compound; space group; functional; Debye temperature (elastic) [K]
half-Heusler CoMnSb; F-43m; PBEsol; 360.2